Computed values

Task: estimate the r2SCAN result for MoNi5 [P-62m, hexagonal].
Answer: shear modulus G 79 GPa and elastic modulus (E) 213 GPa

Q: What does r2SCAN give for Cu2BeGeTe4 [I-4, tetragonal]?
A: The total magnetic moment per atom is 0.00 μB per atom.